First-principles data

ordered W0.5Mo0.5O3 [P4mm], -0.8% uniaxial deformation along [100] by MACE-MPA-0 (machine-learned potential) (remark: without LO-TO splitting) -> highest Γ-point phonon frequency 971 1/cm